Formula & System & Method & Remark & Result \\
\hline
clean Si(001)-(2×1) & reaction SiHCl3(g) → SiCl3* + H* (dissociative adsorption; SiCl3 goes to the Ge atom and H to the Si atom) at neighbouring atoms of two dimers in one row (bare Si and bare Ge), lateral cell area of 2.36 nm² & rev-vdW-DF2//r²SCAN+rVV10 & not checked against measurements; the path was followed in a higher electronic state & E(product) − E(separated reactants) -1.61 eV \\
the reaction CH3CC* → CH2CC* + H* on Si-terminated IrSi(011) (axes b < a < c) & - & r²SCAN+rVV10//rev-vdW-DF2 & not checked against measurements & reaction energy at infinite separation of the adsorbed species 0.58 eV \\
elementary step MoO2(NH2)Br* + H* → MoO2(NH2)* + HBr* on β-Mo2N(001) with mixed Mo/N termination & - & optB88-vdW//rev-vdW-DF2 & this method puts whole depositions too far uphill & reaction energy at infinite separation of the adsorbed species 2.38 eV \\
CaMgSi2O6 in non-crystalline form & reaction Ca-O + H2O → Ca-OH + H-O of one molecule with one Ca-O bond, at one 2.36 Å bond picked as typical, with the attacked Ca bonded to 6 O, and the leaving O to 1 Si, 1 Mg and 1 Ca at angles of 104° and 129° to the bond & r²SCAN+rVV10 & this method missed its lab check on reaction energies; a learned potential made the glass; other bonds change too; the search is unsure in glasses with a metal; the attacked bond doesn't fully break & reaction energy ΔE referenced to the isolated molecule and the bare glass, negative if favorable 0.63 eV \\
clean W(110) surface & reaction [C5H4N]* + HfCp2Me2 → Me* + [C5H4N]Hf(C5H5)2Me* (HfCp2Me2 = bis(cyclopentadienyl)dimethylhafnium) at a full inhibitor layer of pyridine (bound by pyridine → C5H4N* + ½ H2; 4.7 per nm²), less one molecule per cell,, slab cell with a surface area of 1.48 nm² & r²SCAN+rVV10 & not checked against measurements & reaction energy to the adsorbed products, relative to the separated reactants -0.57 eV \\
surface dissociation step AlHCl* + * → AlCl* + H* on Al/Ir-terminated IrAl(110) & - & optB88-vdW//rev-vdW-DF2 & this method puts whole depositions too far uphill; a bond is so stretched that an adsorbate may be little more than its pieces & reaction energy at infinite separation of the adsorbed species -0.15 eV \\
cleavage of NH2* into NH* and H* on Mo(110) with 7.1 NH per nm² preadsorbed & lateral cell area: 1.12 nm² & RPBE//rev-vdW-DF2 & not checked against measurements; the layer rearranges into a higher form than its reference, and a lower one may exist; the layer has a lower arrangement that the search missed; the search may have missed a lower arrangement of the layer & reaction energy at infinite separation of the adsorbed species -0.47 eV \\
the reaction CNH* → NH* + C* on Ru(10-15) & - & RPBE//rev-vdW-DF2 & not checked against measurements & reaction energy at infinite separation of the adsorbed species 0.03 eV \\
HfO2 in non-crystalline form & reaction Hf-O + H2 → Hf-H + H-O of one molecule with one Hf-O bond, at one representative 2 Å Hf–O bond, attacked Hf coordinated by 5 O, leaving O by 4 Hf at 102°, 108° and 123° to that bond & r²SCAN+rVV10 & this method missed its lab check on reaction energies; a learned potential made the glass; other bonds change too; the search is unsure in glasses with a metal; the attacked bond doesn't fully break & reaction energy ΔE referenced to the isolated molecule and the bare glass, negative if favorable 1.54 eV \\
reaction Ta(N(CH3)2)* + H* → Ta* + HN(CH3)2* on Si-terminated TaSi2(10-12) & - & RPBE//rev-vdW-DF2 & this method puts whole depositions too far uphill & reaction energy at infinite separation of the adsorbed species 1.18 eV \\
surface dissociation step Al(C2H5)Br* + * → Al(C2H5)* + Br* on Al/Sc-terminated Al3Sc(111) & - & rev-vdW-DF2 & this method puts whole depositions too far uphill & reaction energy at infinite separation of the adsorbed species -0.05 eV \\
decomposition of surface-bound NCHO to surface-bound NCO and hydrogen adatom on Cu(111) & - & optB88-vdW//rev-vdW-DF2 & not checked against measurements & reaction energy at infinite separation of the adsorbed species -0.42 eV \\
the reaction SiH3CH2CHCH2* → SiH2CH2CHCH2* + H* on Si-terminated PtSi(011) (axes b < a < c) & - & optB88-vdW//rev-vdW-DF2 & not checked against measurements & reaction energy at infinite separation of the adsorbed species -0.87 eV \\
β-Si3N4(0001) with 6.0 OH and 6.0 NH per nm², carrying the product of Mo(CO)6 → Mo(CO)5* + CO & reaction Mo(CO)5* + H2 → Mo(CO)4(H2)* + CO, 1.50 nm² cell & optB88-vdW//r²SCAN+rVV10 & not checked against measurements; the slab has a lower form & reaction energy to the adsorbed products, relative to the separated reactants 0.79 eV; ΔE_rxn (separated reactants → separated products) 1.04 eV; energy required to desorb the gaseous product 0.26 eV \\
CNH* → NH* + C* on Rh(111) & - & RPBE//rev-vdW-DF2 & not checked against measurements & reaction energy at infinite separation of the adsorbed species -0.06 eV \\
elementary step *SiCl2 → *SiCl + *Cl on the Si/Ti-terminated (131) facet of TiSi2 (C54 structure, a < b < c) & - & r²SCAN+rVV10//rev-vdW-DF2 & not checked against measurements & reaction energy at infinite separation of the adsorbed species -0.21 eV \\
non-crystalline InGaZnO4 with 6.9 surface OH per nm² & reaction O-H* + O-Ti(OiPr)3* → (O)2Ti(OiPr)2* + iPrOH (later ligand exchange; following O-H* + Ti(OiPr)4 → O-Ti(OiPr)3* + iPrOH; the grafted Ti is bonded to one O and one OH of the surface), lateral cell area of 1.16 nm² & HSE06-D3(BJ)//r²SCAN+rVV10 & not checked against measurements; one patch of a glass that a learned potential made & energy of reaction to the separated products 0.90 eV; surface reaction energy excluding product desorption 0.02 eV; energy of desorption of the gaseous product 0.88 eV \\
reaction Ti(N(CH3)2)CpN* → TiCpN* + N(CH3)2* on N/Ti-terminated TiN(100) & - & rev-vdW-DF2 & this method puts whole depositions too far uphill & reaction energy at infinite separation of the adsorbed species 1.38 eV \\
H-covered Ge(110) & reaction SiH2(g) + H* → SiH3* (insertion in a surface bond) at a surface Ge atom, 1.36 nm² cell & ωB97M-V//r²SCAN+rVV10 with a CCSD(T) cluster correction & not checked against measurements; a structure isn't fully relaxed & E(product) − E(separated reactants) -2.82 eV \\
the reaction MoI4* + SiCl3* → MoI3* + SiCl3I* on Si-terminated Mo3Si(110) & - & RPBE//rev-vdW-DF2 & this method puts whole depositions too far uphill; an adsorbed state has a lower form, perhaps behind a barrier & reaction energy at infinite separation of the adsorbed species 0.40 eV \\
dissociation of adsorbed AlBr3 into AlBr2* and Br* on Al-terminated Al3Ta(110) & - & r²SCAN+rVV10//rev-vdW-DF2 & this method puts whole depositions too far uphill & reaction energy at infinite separation of the adsorbed species 0.38 eV \\
reaction Al(acac)* → Al* + acac* on Al/Co-terminated CoAl(110) & acac: acetylacetonate & rev-vdW-DF2 & this method puts whole depositions too far uphill & reaction energy at infinite separation of the adsorbed species 0.86 eV \\
dissociation of adsorbed SiClI into SiCl* and I* on Si-terminated NbSi2(10-12) & - & RPBE//rev-vdW-DF2 & not checked against measurements & reaction energy at infinite separation of the adsorbed species -0.95 eV \\
a-WO3 with 4.1 OH/nm² (W native oxide model) & reaction hexyne → C6H9* + H* (by C-H scission; hexyne = 3-hexyne), slab cell with a surface area of 1.46 nm² & optB88-vdW//r²SCAN+rVV10 & not checked against measurements; one patch of a glass that a learned potential made & reaction energy to the adsorbed products, relative to the separated reactants 0.47 eV \\